- elementary step O2* → 2O* on Rh(111) in the presence of 3.0 PF3* per nm², 1.01 nm² cell: harmonic transition-state theory on r2SCAN+rVV10//rev-vdW-DF2 (remark: the same calculation in rev-vdW-DF2 missed its lab check on clean surfaces' barriers; the slab's lower magnetic state isn't used) log10 k_fwd (s⁻¹) at 200 °C 11.5, log10 k_fwd (s⁻¹) at 300 °C 11.8, log10 k_fwd (s⁻¹) at 400 °C 12.0, common logarithm of the rate constant of the back reaction in s⁻¹ per site, at 300 °C and unit coverages -12.3